Simulation summary

We ran r2SCAN on an O atom (neighbours Ga at 1.92 Å (which has 4 O), In at 2.19 Å (5 O), In at 2.23 Å (5 O), Zn at 2.23 Å (4 O); 3.85 Å from the defect) at an O vacancy (charge 0; the missing O was bonded to 2 Ga and 1 Zn; nearest metals Ga at 2.1 Å, Ga at 2.4 Å, Zn at 2.6 Å, In at 3.6 Å and In at 3.6 Å) in amorphous InGaZnO4 with a low mass density of 4.75 g cm⁻³ (remark: such values missed their lab check; a learned potential made the glass) and found that its C_Q(¹⁷O) is 3.89 MHz and its quadrupolar asymmetry is 0.50.